| formula | space group | system | method | nearest-neighbor distance averaged over all atoms [Å] | minimum distance from W to its nearest neighbors [Å] | longest W–neighbour distance in the first coordination sphere [Å] |
|---|---|---|---|---|---|---|
| monoclinic WCrO₆ | P2₁ | [001]–[100] shear strain: +5.4% | PBEsol | 1.714 | 1.783 | 2.142 |